First-principles data

- MgY3Al2 [P4/mmm]: r2SCAN meta-GGA heat of formation -0.37 eV atom⁻¹
- MoWCoNi [#129], 1 + 1 superlattice: r2SCAN meta-GGA (remark: doubtful) heat of formation 0.09 eV atom⁻¹
- Sc$_{2}$GeS [#166]: GGA-PBEsol heat of formation -1.43 eV atom⁻¹
- Cu2InAlS2Se2 [P1]: GGA-PBEsol heat of formation -0.58 eV atom⁻¹
- Cu$_{10}$InPb [#47]: HSE06 hybrid DFT (remark: doubtful: it includes the strain energy of another functional's geometry) heat of formation 0.06 eV atom⁻¹
- TaNbMn$_{2}$Ni$_{4}$ [#129], 2 + 2 superlattice: GGA-PBEsol heat of formation -0.20 eV atom⁻¹
- Pd4AgAuSn2 [P4/nmm], 2 + 2 superlattice: PET-MAD-S 1.6 (machine-learned potential) heat of formation -0.38 eV atom⁻¹
- TaV$_{5}$ [#164]: RPA@r2SCAN heat of formation 0.01 eV atom⁻¹
- Ti$_{2}$Co$_{4}$CuRh [#123], 1 + 1 superlattice: DFT-LDA (remark: doubtful) heat of formation -0.37 eV atom⁻¹
- monoclinic SnPb₃SeSTe₂ [Pm, No. 6], (2,2) superlattice: DFT-LDA (remark: doubtful: it includes the strain energy of another functional's geometry) heat of formation -0.44 eV atom⁻¹
- TiW [#221]: PET-MAD-S 1.6 (machine-learned potential) heat of formation 0.03 eV atom⁻¹
- A15 Mo3Ge [Pm-3n]: GGA-PBEsol heat of formation -0.21 eV atom⁻¹; vs experimental value: formation enthalpy = -21 kJ/mol
- Ba$_{3}$PtPd$_{8}$ [#166]: MS1 (remark: doubtful: it includes the strain energy of another functional's geometry) heat of formation -0.49 eV atom⁻¹
- USbAsO$_{6}$ [#12], 2 + 2 superlattice: r2SCAN+D3(BJ) heat of formation -2.20 eV atom⁻¹
- Au3PdIn [P3m1]: r2SCAN+rVV10 (remark: doubtful: it includes the strain energy of another functional's geometry) heat of formation -0.10 eV atom⁻¹
- Ta$_{6}$AlGa [#38], 1 + 1 superlattice: optB86b-vdW heat of formation -0.14 eV atom⁻¹
- AgSbSe [#62]: HSE06 hybrid DFT (remark: doubtful: it includes the strain energy of another functional's geometry) heat of formation -0.17 eV atom⁻¹
- SiS$_{2}$, sheet: r2SCAN+D4 heat of formation -0.66 eV atom⁻¹
- Mn$_{3}$Fe$_{3}$Co$_{2}$ [#25], 1 + 1 superlattice: r2SCAN meta-GGA heat of formation 0.46 eV atom⁻¹
- AlSb [#136]: HSE06 hybrid DFT heat of formation -0.21 eV atom⁻¹; vs experimental value: AlSb (F-43m): formation enthalpy = -12.034 kcal/mol, or -0.26092 eV/atom (298 K)
- Pb$_{3}$SnSe$_{2}$S$_{2}$ [#25], 2 + 2 superlattice: PET-OMAD-S (machine-learned potential) heat of formation -0.51 eV atom⁻¹
- AgInSTe [#160]: GGA-PBEsol heat of formation -0.20 eV atom⁻¹
- Ti$_{2}$Pd$_{3}$Pt$_{3}$ [#166], 1 + 1 superlattice: r2SCAN meta-GGA heat of formation -0.82 eV atom⁻¹
- MgAl$_{2}$Se$_{4}$ [#82]: r2SCAN meta-GGA heat of formation -1.17 eV atom⁻¹